First-principles data

Crystal; Symmetry; Case; Theory; Net spin on all the Fe atoms [electrons]; Net spin on all the Ga atoms [electrons]; Net spin on all the N atoms [electrons]; Net spin on all the Zn atoms [electrons]
wurtzite GaN; P63mc, no. 186; pair made of Fe substituting for Ga and Zn substituting for Ga, charge 0, spin 2, about C1 symmetry; r2SCAN on HSE06 geometries; 3.58; 0.14; 0.29; -0.01